Calculated properties

Compound & System & Method & Remark & Lower limit of log10 of the uptake rate on TiN(100) over that on Al2O3 (250 °C) & Lower limit of log10 of the uptake rate on TiN(100) over that on Al2O3 (350 °C) & Upper limit of log10 of the uptake rate on TiN(100) over that on Al2O3 (250 °C) & Upper limit of log10 of the uptake rate on TiN(100) over that on Al2O3 (350 °C) \\
\hline
bare TiN(100) versus amorphous Al$_{2}$O$_{3}$ with 7.2 OH per nm² & initial uptake of bis(ethylbenzene)molybdenum after the inhibitor butanal (100 Pa; a layer with a one-molecule gap in each cell wherever it stays), precursor at 10 Pa & transition-state theory on rev-vdW-DF2//r²SCAN+rVV10 (no better than guessing on published processes) & this method missed its lab check on sticking probabilities; first steps on ideal surfaces, not a film's selectivity; one patch of a glass that a learned potential made; the limits are for a further step that takes 1 s or no time; the slab has a lower form; this approach missed its lab check on selectivity; uptake on Al2O3 is rough; uptake on TiN(100) is rough & -5.3 & -3.9 & -2.0 & 1.1 \\